compound & system & method & remark & result \\
\hline
amorphous In-Ga-O with In:Ga = 1:2 & In atom (bonded to 6 O; 3.91 Å from the defect) at interstitial H (charge -1; as a hydroxyl; nearest metals Ga at 2.4 Å, Ga at 2.5 Å, Ga at 2.5 Å, In at 2.9 Å and Ga at 3.2 Å) & r2SCAN & such values missed their lab check, which had only other elements; a learned potential made the glass; metals trap two of the electrons, and in HSE06 such forms are almost never as stable as charge +1 & indium-115 quadrupolar coupling C_Q -161 MHz; quadrupolar asymmetry 0.37 \\
amorphous In-Ga-O with In:Ga = 2:1 & In atom (bonded to 6 O; 2.98 Å from the defect) at an O vacancy holding one H (charge +1; as H on metal; the missing O was bonded to 4 In; nearest metals In at 2.0 Å, In at 2.3 Å, In at 2.4 Å, In at 2.5 Å and In at 3.3 Å) & LAK on r2SCAN geometries & such values missed their lab check, which had only other elements; a learned potential made the glass; includes a lasting rearrangement of the glass & indium-115 quadrupolar coupling C_Q 189 MHz \\